Simulation summary

At the DFT (r2SCAN) level, olivine-type CaYGaO4 (Pnma) shows a crystal density of 4.43 g/cc, an E_compound − E_competing phases of -17 meV/atom and a cohesive energy of 6.00 eV atom⁻¹.
At the r2SCAN+U level, Mg2V4O9 (C2/c) shows a crystal density of 4.36 g/cc.
At the revTPSS level, MoZn7 (Fm-3m) shows a crystal density of 8.22 g/cc and a DOS at E_F of 0.30 per eV per atom.
At the DFT (r2SCAN) level, GeSiS4 (P21/c) shows a crystal density of 2.43 g/cc, an E_compound − E_competing phases of 8 meV/atom and a cohesive energy of 3.97 eV atom⁻¹.
At the DFT (r2SCAN) level, Pt6CdZn3 (P21/m) shows a crystal density of 16.42 g/cc, an E_compound − E_competing phases of 8 meV/atom, a cohesive energy of 4.43 eV atom⁻¹ and a DOS at E_F of 0.39 per eV per atom.
According to r2SCAN+U, Ni8TiSn7(BO3)16 (R-3) has a crystal density of 5.05 g/cc and an E_compound − E_competing phases of 1 meV/atom.
At the DFT (r2SCAN) level, Ca3Pd2Sn2 (Pbcm) shows a crystal density of 5.44 g/cc, an E_compound − E_competing phases of -28 meV/atom, a cohesive energy of 3.84 eV atom⁻¹ and a DOS at E_F of 0.41 per eV per atom.
According to DFT (r2SCAN), Ga4GeSi3O14 (P1) (no spin) has a crystal density of 4.40 g/cc and a cohesive energy of 5.49 eV atom⁻¹.
According to DFT (r2SCAN), Ag2BeSiSe4 (I-4) has a crystal density of 5.29 g/cc, an E_compound − E_competing phases of 17 meV/atom and a cohesive energy of 3.52 eV atom⁻¹.
According to r2SCAN+rVV10, Cs2ZnBr4 (Pnma) has a crystal density of 4.20 g/cc, an E_compound − E_competing phases of -18 meV/atom and a cohesive energy of 2.99 eV atom⁻¹.
At the r2SCANh level, Zn8Ti7MoN16 (P1) shows a crystal density of 5.09 g/cc and an E_compound − E_competing phases of 52 meV/atom.
At the r2SCAN+rVV10 level, Rh3InSnSe2 (R-3m) shows a crystal density of 8.96 g/cc, an E_compound − E_competing phases of 31 meV/atom, a cohesive energy of 4.61 eV atom⁻¹ and a DOS at E_F of 0.20 per eV per atom.
At the DFT (r2SCAN) level, Ta2Se2S (P21/m) shows a crystal density of 9.38 g/cc, an E_compound − E_competing phases of 19 meV/atom, a cohesive energy of 5.75 eV atom⁻¹ and a DOS at E_F of 0.34 per eV per atom.
At the r2SCAN+rVV10 level, Ag2SnTe2Se (Cmc21) shows a crystal density of 5.96 g/cc, an E_compound − E_competing phases of 56 meV/atom and a cohesive energy of 3.05 eV atom⁻¹.
According to DFT (r2SCAN), LaIr7 (Fm-3m) has a crystal density of 19.67 g/cc, an E_compound − E_competing phases of 285 meV/atom, a cohesive energy of 6.73 eV atom⁻¹ and a DOS at E_F of 0.65 per eV per atom.
At the r2SCAN+rVV10 level, Pb4GeTeS4 (R3m) shows a crystal density of 7.26 g/cc, an E_compound − E_competing phases of 52 meV/atom and a cohesive energy of 3.63 eV atom⁻¹.
According to r2SCAN+rVV10, Ca15Bi32SnO64 (C2/m) has a crystal density of 7.37 g/cc, an E_compound − E_competing phases of 47 meV/atom and a cohesive energy of 4.53 eV atom⁻¹.
According to DFT (r2SCAN), Pd72AuSi23 (P1) has a crystal density of 10.08 g/cc, an E_compound − E_competing phases of 9 meV/atom, a cohesive energy of 4.81 eV atom⁻¹ and a DOS at E_F of 0.25 per eV per atom.
At the DFT (r2SCAN) level, SmP3O9 (C2221) shows a crystal density of 3.76 g/cc and an E_compound − E_competing phases of -13 meV/atom.
At the DFT (r2SCAN) level, LiAg16Cu7P8S32 (I-4) shows a crystal density of 4.47 g/cc, an E_compound − E_competing phases of 8 meV/atom and a cohesive energy of 3.39 eV atom⁻¹.
According to r2SCAN+rVV10, ZnSc2S4 thiospinel has a crystal density of 3.29 g/cc, an E_compound − E_competing phases of 2 meV/atom and a cohesive energy of 5.06 eV atom⁻¹.
At the DFT (r2SCAN) level, Sc4Ni3Ga (R-3m) shows a crystal density of 5.40 g/cc, an E_compound − E_competing phases of 23 meV/atom, a cohesive energy of 4.62 eV atom⁻¹ and a DOS at E_F of 0.53 per eV per atom.
At the DFT (r2SCAN) level, MnCoRu14 (P4/mmm) shows a crystal density of 11.86 g/cc, an E_compound − E_competing phases of 160 meV/atom, a cohesive energy of 5.87 eV atom⁻¹ and a DOS at E_F of 1.02 per eV per atom.
At the r2SCAN+rVV10 level, HgSnSbAs (Cc) shows a crystal density of 6.89 g/cc, an E_compound − E_competing phases of 57 meV/atom, a cohesive energy of 2.51 eV atom⁻¹ and a DOS at E_F of 0.01 per eV per atom.